Compound & System & Method & Remark & Result \\
\hline
single gas-phase pair of neutral Sc and Au atoms & lowest electronic state found, the interaction energy over the bare nuclei's repulsion & scalar-relativistic r2SCAN & not checked against measurements & screening function at r = 0.7 Å 0.0207; screening function at r = 0.8 Å 0.0138; screening function at r = 0.9 Å 0.00939; screening function at r = 1 Å 0.00646; screening function at r = 1.1 Å 0.00447; screening function at r = 1.2 Å 0.00308 \\
missing oxygen atom in amorphous In-Ga-Zn oxide with In, Ga and Zn in the atomic ratio 1:3:6 & mean over 3 sites with 2 Ga + 1 Zn around the O site & DFT-HSE06 & a learned potential made the glass; not checked against measurements & minimum activation energy for a single vacancy jump, charge state +2 0.75 eV \\